First-principles data

ordered Sr0.5Ca0.5MgO4 (space group P-1) by DFT-LDA (remark: doubtful: it includes the strain energy of another functional's geometry) -> energy of mixing from CaMgO4 and SrMgO4 in the P21/c structure 3.385 meV/atom